{"formula": "aluminum nitride (AlN)", "case": "Zr incorporated on the Al sublattice complexed with Be incorporated on the Al sublattice, charge +1, spin 1/2, about C1 symmetry, nucleus: Al with 4 N at 1.87 to 1.89 Å, 1.88 Å from the atom with the most spin", "xc": "HSE", "quadrupole coupling eQVzz/h of ²⁷Al [MHz]": -3.58, "field-gradient asymmetry η": 0.39, "net spin on the atom (in its Voronoi cell) [electrons]": -0.001, "net s spin on the atom (in its PAW sphere) [electrons]": -0.003, "net p spin on the atom (in its PAW sphere) [electrons]": -0.005, "net d spin on the atom (in its PAW sphere) [electrons]": 0.004}